{"compound": "Al4PAs2Sb", "space_group": "Pm, no. 6", "method": "GGA-PBE", "softest optical mode frequency at q = 0 (negative if unstable) [cm⁻¹]": 69.06}
{"compound": "ScLuY2O6", "space_group": "I-42m, no. 121", "method": "SevenNet-l3i5+D3(BJ) (machine-learned potential)", "softest optical mode frequency at q = 0 (negative if unstable) [cm⁻¹]": -351.8}
{"compound": "cubic barium zirconate", "system": "+2.4% uniaxial strain along [111]", "method": "GGA-PBEsol", "softest optical mode frequency at q = 0 (negative if unstable) [cm⁻¹]": 78.98}
{"compound": "Mg4SeTe3", "space_group": "P3m1, no. 156", "system": "+0.75% biaxial strain in the (0001) plane", "method": "GGA-PBE", "softest optical mode frequency at q = 0 (negative if unstable) [cm⁻¹]": 32.01, "mean clamped-ion dielectric constant": 5.356}
{"compound": "α-lithium aluminate", "space_group": "R-3m, no. 166", "method": "r²SCAN", "softest optical mode frequency at q = 0 (negative if unstable) [cm⁻¹]": 258.2, "mean clamped-ion dielectric constant": 2.909}
{"compound": "orthorhombic tridymite (SiO2)", "space_group": "C2221", "method": "GGA-PBEsol", "softest optical mode frequency at q = 0 (negative if unstable) [cm⁻¹]": 41.14}
{"compound": "MgZn3S4", "space_group": "P3m1, no. 156", "method": "MACE-MPA-0+D3(BJ) (machine-learned potential)", "softest optical mode frequency at q = 0 (negative if unstable) [cm⁻¹]": 48.83}
{"compound": "β-indium monoselenide", "system": "at 1 GPa", "method": "PBE+D4", "softest optical mode frequency at q = 0 (negative if unstable) [cm⁻¹]": 17.58}
{"compound": "CdHgSe2", "space_group": "P3m1", "system": "-3% biaxial strain in the (11-20) plane", "method": "PBE+D3", "softest optical mode frequency at q = 0 (negative if unstable) [cm⁻¹]": 18.73}
{"compound": "SrO2 (strontium peroxide)", "space_group": "I4/mmm, no. 139", "method": "GGA-PBE", "softest optical mode frequency at q = 0 (negative if unstable) [cm⁻¹]": -37.47}
{"compound": "cubic double perovskite BYNO", "system": "-4.5% uniaxial strain along [111]", "method": "MACE-MPA-0 (machine-learned potential)", "softest optical mode frequency at q = 0 (negative if unstable) [cm⁻¹]": -107.5}
{"compound": "NiO2 (nickel dioxide)", "system": "2D sheet, +1.5% biaxial strain in its plane", "method": "GGA-PBEsol", "softest optical mode frequency at q = 0 (negative if unstable) [cm⁻¹]": 491.1}
{"compound": "MoPdGe", "space_group": "P4/nmm, no. 129", "method": "PET-OMAD-S (machine-learned potential)", "softest optical mode frequency at q = 0 (negative if unstable) [cm⁻¹]": 73.92}
{"compound": "As2Te3 (arsenic telluride)", "space_group": "C2/m, no. 12", "system": "+1.6% uniaxial strain along [100], other dimensions held", "method": "PBE+D3(BJ)", "softest optical mode frequency at q = 0 (negative if unstable) [cm⁻¹]": 46.34}
{"compound": "C (carbon)", "space_group": "R-3m, no. 166", "system": "-1% biaxial strain in the (0001) plane", "method": "rev-vdW-DF2", "softest optical mode frequency at q = 0 (negative if unstable) [cm⁻¹]": 16.84}
{"compound": "Ni3Ag", "space_group": "Cmmm, no. 65", "method": "GGA-PBEsol", "softest optical mode frequency at q = 0 (negative if unstable) [cm⁻¹]": 82.34}